Calculated properties

With r2SCAN, we obtain for B<sub>5</sub>N<sub>2</sub>P<sub>2</sub>As (No. 160) an electron effective mass of 0.44 m₀.
Calculations on ordered Si<sub>0.5</sub>Ge<sub>0.125</sub>Sn<sub>0.375</sub> (No. 35) with v2-sregTM yield a DOS within ~0.2 eV of E<sub>F</sub> of 0.024 states/eV per atom.
Calculations on W4Ru3 (R3m) (on the lattice of W4Mo3) with HSE06 yield a theoretical electronic band gap of 0.0 eV.
With r2SCAN, we obtain for Cs<sub>2</sub>HfSe<sub>3</sub> (No. 63) an electron effective mass of 0.59 m₀.
Calculations on r-BN (R3m) (-2% uniaxial strain along [11-20]) with r2SCAN+rVV10 yield a unit-cell parameter a of 2.498 Å, a cell length c of 9.673 Å, a volumetric mass density of 2.395 g/cm³, a mean nearest-neighbor separation of 1.428 Å, a shortest N nearest-neighbour distance of 1.428 Å and a maximum first-shell bond length around nitrogen of 1.443 Å. Measurements on unstrained BN (r-BN, R3m) find a = 2.504, c = 10.01 Å. Measurements on unstrained BN (rhombohedral, R3m) find a density of 2.25 g/cm³.
Calculations on InGaAl2P2Sb2 (P2) (+2.4% biaxial strain in (001), no Poisson relaxation) with r2SCAN yield a strain-induced change in total energy of 12.86 meV/atom and a mean in-plane normal stress in the tension-positive convention of 3.148 GPa.
Calculations on SnGeSe4 (C2/m) with r2SCAN+rVV10 yield a theoretical electronic band gap of 0.4 eV.
With r2SCAN, we obtain for AgAlSe2 (P-4m2) (+2.4% biaxial strain in the (001) plane) a strain-induced change in total energy of 5.544 meV/atom and a mean in-plane normal stress in the tension-positive convention of 1.499 GPa.
With SCAN+rVV10, we obtain for CaTi2Ir3 (P4/mmm) a cell volume per atom of 16 Å3/atom.
With r2SCAN+rVV10, we obtain for InAs (No. 129) (remark: doubtful) a DOS within ~0.2 eV of E<sub>F</sub> of 0.252 states/eV per atom.
With PBEsol, we obtain for HgZnCdSe<sub>3</sub> (No. 9) (+2% uniaxial strain parallel to [010]) a cell volume per atom of 26 Å3/atom.
With r2SCAN, we obtain for TaV<sub>3</sub>WRu (No. 44) an average distance from V to its 14 nearest neighbors of 2.834 Å.
Calculations on Pt<sub>5</sub>In (No. 189) (biaxial ε<sub>∥</sub> = +0.8%, (0001) plane) with r2SCAN+SOC yield a cell volume per atom of 16 Å3/atom.
Calculations on Lu<sub>2</sub>Te<sub>3</sub> (No. 11) with SevenNet-0 (machine-learned potential) yield an E<sub>form</sub> of -1.3 eV atom⁻¹.
Calculations on In<sub>4</sub>BSb<sub>5</sub> (No. 44) (biaxial ε<sub>∥</sub> = +1%, (001) plane) with r2SCAN yield a DOS within ~0.2 eV of E<sub>F</sub> of 0.034 states/eV per atom, a strain-induced change in total energy of 1.424 meV/atom and a mean in-plane normal stress in the tension-positive convention of 0.718 GPa.
With PBEsol, we obtain for CoGe (Pnma) (-2% biaxial strain in the (010) plane) (remark: without LO-TO splitting) a maximum zone-center phonon frequency (no LO-TO splitting) of 310 cm⁻¹.